First-principles data

With transition-state theory on HSE06-D3(BJ)//r2SCAN+rVV10 with a ωB97M-V cluster correction, we obtain for the reaction AsH3(g) → AsH2* + H* (dissociative adsorption) at the two atoms of one dimer (bare Si and bare Si) on Si(001)-(2×1):H surface, apart from the reacting sites (2.36 nm² cell) (remark: r2SCAN+rVV10 missed its lab check on barriers) a log10 k (s⁻¹) for barrier crossing from the adsorbed state, 800 °C of 9.5 and a log10 k (s⁻¹) for barrier crossing from the adsorbed state, 1000 °C of 10.0.